Calculated properties

We ran HSE06 on r2SCAN geometries on an In atom (bonded to 5 O; 3.84 Å from the defect) at an O vacancy (charge +2; the missing O was bonded to 3 In; nearest metals In at 2.3 Å, In at 2.4 Å, In at 3.0 Å, Ga at 3.5 Å and In at 3.6 Å) in low-density amorphous InGaZnO4 (5.53 g/cm³) (remark: such values missed their lab check, which had only other elements; a learned potential made the glass; includes a lasting rearrangement of the glass) and found that its quadrupole coupling C_Q of ¹¹⁵In is 183 MHz.